First-principles data

r²SCAN run on near-interface V_C at SiO2/4H-SiC(1-100), in 4H-SiC, 2.0 Å from interface 1, site coordinated by 4 Si (remark: one site in one model; the same calculation in HSE06 missed its lab check) finished: defect effective U parameter centered on charge state -1 = 0.08 eV, defect effective U parameter centered on charge state -2 = 1.67 eV
TASK run on interstitial carbon near the interface between amorphous Al2O3 and the underlying amorphous InGaZn4O7, 3.5 Å into the amorphous InGaZn4O7 from interface 2, bonded to 3 O at charge +4, bonded to 1 In + 2 O at charge +2 (remark: one site in one model; includes a wider rearrangement of the stack; not converged with the cell's size; the same calculation in HSE06 missed its lab check) finished: defect effective U parameter centered on charge state +3 = -2.69 eV
HISS run on Ga vacancy near the pseudomorphic Al0.5Ga0.5N/GaN(0001) interface, 3.5 Å deep in Al0.5Ga0.5N, from interface 2 (N-polar (000-1) GaN against Al0.5Ga0.5N), 4-fold N coordinated (remark: one site in one model; the defect moves or rebonds away from this site; the same calculation in HSE06 missed its lab check) finished: defect effective U parameter centered on charge state +3 = 0.88 eV
HISS run on Ga vacancy near the SiO2/GaN(1-100) interface, 4.3 Å into the GaN from interface 2, site bonded to 4 N (remark: one site in one model; the defect moves or rebonds away from this site; the same calculation in HSE06 missed its lab check) finished: defect effective U parameter centered on charge state 0 = 1.20 eV
r²SCAN run on Ga_As defect near the Al2O3/In0.5Ga0.5As(001) interface with cation termination, within the In0.5Ga0.5As layer, 7.9 Å from its lower (001) face (cation-terminated) adjoining Al2O3 at interface 2, first shell 2 Ga + 2 In (remark: one site in one model; the same calculation in HSE06 missed its lab check) finished: defect effective U parameter centered on charge state 0 = 0.40 eV, defect effective U parameter centered on charge state -1 = 0.37 eV
HISS run on O vacancy near the o-HfO2(100)/a-SiO2 interface, 0.6 Å from interface 1 in a-SiO2, coordinated by 1 Hf and 1 Si (remark: one site in one model; the carrier is trapped on other atoms nearby; not converged with the cell's size; the same calculation in HSE06 missed its lab check) finished: defect effective U parameter centered on charge state -1 = -0.38 eV
HSE06 run on O_i near the interface between amorphous Al2O3 and β-Ga2O3(-201), 0.7 Å into the β-Ga2O3 from interface 1, bonded to 3 Ga at charge +1, bonded to 3 Ga at charge -2 (remark: one site in one model; the defect moves or rebonds away from this site; not converged with the cell's size; its depth differs with its charge; this method missed its lab check) finished: defect effective U parameter centered on charge state -1 = -1.13 eV
HISS run on extra O atom at an interstitial site near the SiO2/Si3N4 interface, host a-Si3N4, depth from interface 2: 1.5 Å, bonded neighbors: 3 Si at q = +2, 2 Si at q = -2 (remark: one site in one model; includes a wider rearrangement of the stack; the defect moves or rebonds away from this site; the same calculation in HSE06 missed its lab check) finished: defect effective U parameter centered on charge state +1 = 0.60 eV
r²SCAN run on N_O near the a-HfO2/a-InGaZn4O7 interface, 4.0 Å from interface 2 in a-InGaZn4O7, coordinated by 1 Ga and 2 Zn (remark: one site in one model; not converged with the cell's size; the same calculation in HSE06 missed its lab check) finished: defect effective U parameter centered on charge state +2 = 0.98 eV, defect effective U parameter centered on charge state +1 = -0.48 eV, defect effective U parameter centered on charge state 0 = 0.52 eV
HISS run on V_O near the GeO2/Ge(111) interface, distance to interface 1 = 2.3 Å, in a-GeO2, Ge coordination number 2 (remark: one site in one model; the same calculation in HSE06 missed its lab check) finished: defect effective U parameter centered on charge state +1 = -0.43 eV
HSE06 run on As vacancy near the interface of In0.5Ga0.5As strained in-plane to the InP(001) lattice, 3.7 Å from interface 1 on the In0.5Ga0.5As side, at a site with 2 Ga and 2 In nearest neighbours (remark: one site in one model; this method missed its lab check) finished: defect effective U parameter centered on charge state +2 = -0.59 eV, defect effective U parameter centered on charge state +1 = 1.32 eV